Computed values

With PET-MAD-S 1.6 (machine-learned potential), we obtain for Mo3Si5C8 in P3m1 an elastic modulus C44 of 82.41 GPa, a polycrystalline Poisson's ratio ν (Hill average) of 0.277, an aggregate compressional wave velocity VP of 8.599 km s⁻¹, a polycrystalline shear wave velocity of 4.773 km s⁻¹ and a Debye temperature derived from elastic moduli of 706.5 K.